- CeF6²⁻ (aq), octahedral, S = 0: ωB97M-V/SMD//B3LYP-D4 with no outer waters highest occupied molecular orbital (HOMO) energy -11.858 eV, LUMO energy (may be a diffuse state) -0.401 eV, continuum-model energy of solvation -788.1 kJ/mol, magnitude of the dipole moment with the center of mass as origin 0.03 D
- Si0.5Ge0.5(100)-(2×1):F (one F per dimer atom), etch step (*Si)SiF3 → *SiF + SiF2(g) (SiF2 leaving; once the site has reacted with 2 F2), at the Si that starts bonded to F at 1.56, F at 1.58, F at 1.59 and Si at 2.34 Å, whose 1.59 Å bond breaks, whose 2.34 Å bond breaks, 1.22 nm² cell: r2SCAN+rVV10 (remark: may include the relief of strain in an etched pit; one random arrangement of the alloy) change in outward dipole moment per cell after the reaction step and removal of any gaseous product, relative to the surface before the step -0.01 e Å
- cubic gallium arsenide, P_{As}, defect conc. 1E20/cm³, charge 0: PBEsol (partly with r2SCAN force constants) + T-matrix and Boltzmann transport (remark: the same calculation in r2SCAN missed its lab check) 200 K lattice thermal conductivity 50.2 W m⁻¹ K⁻¹, 400 K lattice thermal conductivity 23.5 W m⁻¹ K⁻¹, 600 K lattice thermal conductivity 14.9 W m⁻¹ K⁻¹
- beta-silicon nitride (P63/m, no. 176), Be_{Si}, -2 charge state, 1 × 10²⁰ defects per cm³, excluding phonon scattering by free carriers: HSE06 (partly with r2SCAN force constants) + T-matrix and Boltzmann transport (remark: the same calculation in r2SCAN missed its lab check on dopants that give free carriers; the defect's scattering is probably a little low; the change in the bonds probably reaches beyond the atoms calculated; this method makes the pure crystal's conductivity far too high) mean phonon-defect scattering rate τ⁻¹ at a frequency of 2 THz 0.13 ns⁻¹, mean phonon-defect scattering rate τ⁻¹ at a frequency of 3 THz 0.95 ns⁻¹, mean phonon-defect scattering rate τ⁻¹ at a frequency of 4 THz 1.5 ns⁻¹, mean phonon-defect scattering rate τ⁻¹ at a frequency of 6 THz 12 ns⁻¹, mean phonon-defect scattering rate τ⁻¹ at a frequency of 8 THz 41 ns⁻¹, mean phonon-defect scattering rate τ⁻¹ at a frequency of 12 THz 67 ns⁻¹
- atomic B adsorbed on Mo(110) precovered with 8.9 Cl per nm², 1.12 nm² cell: rev-vdW-DF2 (remark: the surface itself rearranges; the layer rearranges into a higher form than its reference, and a lower one may exist; an adsorbed atom has sunk below the surface) net Bader charge of the adsorbate -0.86 e, work function shift upon adsorption 0.55 eV, highest adsorbate normal-mode frequency (harmonic approximation) 666 cm^-1
- bcc W(100) with 16.2 O atoms per nm², deposited at random and annealed, mean of 2 samples, 161 Å² surface cell: PBEsol + SOC + Boltzmann transport (remark: the same calculation in r2SCAN missed its lab check; the bare face reconstructs in this cell) complement of the specularity parameter, 1 - p (0 for specular scattering) 0.674, surface-scattering contribution to the resistivity–thickness product per surface, thick-film limit 13.62 μΩ cm nm
- gas-phase reaction CH3NCO → CH3N + CO: a collision-limit estimate on ωB97M-V//PBE0-D3(BJ) with Lindemann falloff (remark: not checked against measurements; the products need a change of spin) log10 of the upper-bound rate coefficient in s⁻¹ (300 °C, 100 Pa N2 buffer gas) -12.1
- Si-O bond scission in Si(CH3)3-OSiH3 (low-k SiCOH cluster model) by aqueous F⁻ in the presence of NH4⁺, 1 M pre-complexed etchant, +3 explicit H2O, associative route: LC-ωPBE-D3(BJ)/SMD//B3LYP-D4 (remark: this method missed its lab check) free energy of the pre-reaction complex with respect to the isolated reactants at 25 °C 31.0 kJ/mol, Gibbs free energy change at 25 °C from the separated reactants to transition state 1 (Si-F bond-forming step) 87.9 kJ/mol, ΔG(INT) vs. separated reactants (adduct, 25 °C) 81.3 kJ/mol, Gibbs energy at 25 °C of the second transition state, where the silicon–oxygen bond breaks, referenced to infinitely separated reactants 81.3 kJ/mol, ΔG of the product complex vs. separated reactants (25 °C) 51.4 kJ/mol